Computed values

Crystal  Space group  System  Method  Remark  Top optical phonon [cm-1]  measured
trigonal BiPbPtO$_{6}$  P312  +2.4% biaxial strain in the (0001) plane  SevenNet-0 (machine-learned potential)  without LO-TO splitting  505  -
orthorhombic ordered Cd$_{0.25}$Hg$_{0.5}$Zn$_{0.25}$Te  Pmm2  -  MACE-MPA-0 (machine-learned potential)  without LO-TO splitting  153  -
Li5Cu3  P4/mmm  -  DFT-PBEsol  without LO-TO splitting  382  -
ScAgCuIn  F-43m  +2% biaxial strain in the (001) plane  DFT-PBEsol  without LO-TO splitting  220  -
orthorhombic Pb$_{5}$SnSi$_{2}$  Amm2  -  DFT (r2SCAN)  without LO-TO splitting  286  -
LaAuZnP2  P3m1  on the lattice of LaAuZnAs2  hybrid DFT (HSE06)  without LO-TO splitting  251  -
Na2SnF6  P-31m  -  DFT (r2SCAN)  without LO-TO splitting  572  -
tetragonal Sr$_{4}$Sb$_{2}$O  I4mm  +2.4% biaxial strain in the (001) plane  DFT-PBEsol  without LO-TO splitting  260  -
tetragonal SnCeO$_{4}$  P4/mmm  -4.5% biaxial strain in the (001) plane, other dimensions held  rVV10+U+SOC  without LO-TO splitting  638  -
rhombohedral Au$_{8}$SeF$_{6}$  R-3  -  DFT-PBEsol  without LO-TO splitting  298  -
tetragonal Zn$_{2}$SrMgO$_{4}$  I-42m  -  SevenNet-l3i5 (machine-learned potential)  without LO-TO splitting  531  -
TaCuGa2  P4/mmm  -  DFT-PBEsol  without LO-TO splitting  240  -
monoclinic ZrS$_{3}$  P2$_{1}$/m  -  rVV10  without LO-TO splitting  497  highest zone-centre phonon = 529 cm⁻¹ (298 K, Ag mode, Raman)
V2Zn5Fe  C222  on the lattice of V2AlZn5  PET-OMat-S (machine-learned potential)  without LO-TO splitting  246  -
cubic Ag$_{3}$Pt  Pm-3m  +1% uniaxial strain along [001]  EAM (force field)  without LO-TO splitting  192  -
monoclinic GaCr$_{2}$C  C2/m  -  PET-OMat-S (machine-learned potential)  without LO-TO splitting  686  -
Be2CdHgTe4  I-4  -  PBEsol+SOC  without LO-TO splitting  463  -
CsTiO6Br  P312  on the lattice of CsTiO6I  DFT-PBEsol  without LO-TO splitting  641  -
Ba3N2  R-3c  -  DFT (r2SCAN)  without LO-TO splitting  352  -
WPd3  I4/mmm  at 2.5 GPa  DFT (r2SCAN)  without LO-TO splitting  231  -
trigonal IrPbCsH$_{6}$  P3m1  -  DFT-PBEsol  without LO-TO splitting  2029  -
cubic RhSbSe  P2$_{1}$3  -  DFT (r2SCAN)  without LO-TO splitting  243  -
rhombohedral PtBa$_{2}$Si  R3m  -  DFT-PBEsol  without LO-TO splitting  277  -
rhombohedral SnCuS$_{3}$  R-3  -  rVV10  without LO-TO splitting  322  -